Calculated properties

| Formula | Space group | Case | Theory | Mean distance to the nearest neighbour [Å] | Distance between the film's outermost nuclei [Å] | Shortest distance between two atoms [Å] |
|---|---|---|---|---|---|---|
| MoP2 | Cmc21 | (010) surface, 16.7 Å film | PBEsol | 2.268 | 15.66 | 2.153 |
| Ga2PBi | R3m | (11-20) surface, 6.3 Å film | PBE | 2.485 | 5.099 | 2.363 |